Calculated properties

When S replacing Si at the coincidence heterointerface of the tetragonal polymorph of WSi$_{2}$, (110) face, and the Ti-terminated (111) face of TiN (solute at its lowest-energy site, one per 0.71 nm², with TiN strained 1.2% and 0.4% to fit a 4:9 surface-cell match at 0.2° rotation) is calculated with DFT-r2SCAN (remark: an idealized interface, with no sites tried inside the TiN), the shortest S-Ti distance from the solute is 2.37 Å, the shortest S-W distance from the solute is 2.48 Å, the shortest S-Si distance from the solute is 2.61 Å, the Bader charge of the S solute is -1.08 e, the Hirshfeld magnetic moment of the S solute is 0.00 μB and the Voronoi volume of the S solute is 13.4 Å³.